Simulation summary

compound & space group & method & remark & result \\
\hline
Na$_{2}$LaSbS$_{4}$ & P2/m, no. 10 & DFT-PBEsol & - & relative permittivity ε$_{r}$ (electronic contribution, averaged over directions) 7.216; n$_{∞}$ (orientational average) 2.686 \\
ordered Sr$_{0.25}$Ca$_{0.75}$Se & Pm-3m, no. 221 & DFT-PBEsol & - & relative permittivity ε$_{r}$ (electronic contribution, averaged over directions) 5.742; n$_{∞}$ (orientational average) 2.396; birefringence (n$_{e}$ − n$_{o}$) 0.000 \\
Tl$_{2}$ZnF$_{4}$ & I4/mmm, no. 139 & HLE16 & - & relative permittivity ε$_{r}$ (electronic contribution, averaged over directions) 2.558; n$_{∞}$ (orientational average) 1.599; birefringence (n$_{e}$ − n$_{o}$) -0.011 \\
ordered Sn$_{1.5}$Ge$_{1.5}$N$_{4}$ & Imm2, no. 44 & HLE16 & doubtful & relative permittivity ε$_{r}$ (electronic contribution, averaged over directions) 6.939; n$_{∞}$ (orientational average) 2.634 \\
CsCuZnSe$_{2}$ & Cmme, no. 67 & DFT-PBEsol & - & relative permittivity ε$_{r}$ (electronic contribution, averaged over directions) 5.889; n$_{∞}$ (orientational average) 2.427 \\
Cs$_{2}$InBr$_{2}$Cl$_{3}$ & Fmm2, no. 42 & DFT-PBEsol & - & relative permittivity ε$_{r}$ (electronic contribution, averaged over directions) 2.837; n$_{∞}$ (orientational average) 1.684 \\
K2NaYCl6 & R-3 & DFT-PBEsol & - & relative permittivity ε$_{r}$ (electronic contribution, averaged over directions) 2.671; n$_{∞}$ (orientational average) 1.634; birefringence (n$_{e}$ − n$_{o}$) 0.016 \\
BeCd3Te2Se2 & Cmm2 & DFT-PBEsol & doubtful & relative permittivity ε$_{r}$ (electronic contribution, averaged over directions) 8.220; n$_{∞}$ (orientational average) 2.867 \\
HgSb$_{2}$S$_{2}$Cl$_{2}$ & C2/m, no. 12 & DFT-PBEsol & doubtful & relative permittivity ε$_{r}$ (electronic contribution, averaged over directions) 9.311; n$_{∞}$ (orientational average) 3.051 \\
TeAsCl & P6$_{3}$mc, no. 186 & DFT (LDA) & doubtful & relative permittivity ε$_{r}$ (electronic contribution, averaged over directions) 12.07; n$_{∞}$ (orientational average) 3.474 \\
AgAlS$_{2}$O$_{8}$ & C2/m, no. 12 & DFT-PBEsol & - & relative permittivity ε$_{r}$ (electronic contribution, averaged over directions) 2.793; n$_{∞}$ (orientational average) 1.671 \\
ordered K$_{0.5}$Rb$_{0.5}$AgO$_{2}$ & Amm2, no. 38 & DFT-PBEsol & - & relative permittivity ε$_{r}$ (electronic contribution, averaged over directions) 3.967; n$_{∞}$ (orientational average) 1.992 \\
NaLi3H4Se4 & P2 & DFT-r2SCAN & - & relative permittivity ε$_{r}$ (electronic contribution, averaged over directions) 3.138; n$_{∞}$ (orientational average) 1.771 \\
Li4Sr4As3P & Pm & DFT-PBEsol & doubtful & relative permittivity ε$_{r}$ (electronic contribution, averaged over directions) 9.006; n$_{∞}$ (orientational average) 3.001 \\
RbNaPtC6N6 & P312 & DFT-PBEsol & - & relative permittivity ε$_{r}$ (electronic contribution, averaged over directions) 2.375; n$_{∞}$ (orientational average) 1.541; birefringence (n$_{e}$ − n$_{o}$) 0.028 \\
NaAgGa2Te4 & I-4 & AK13 & - & relative permittivity ε$_{r}$ (electronic contribution, averaged over directions) 6.736; n$_{∞}$ (orientational average) 2.595 \\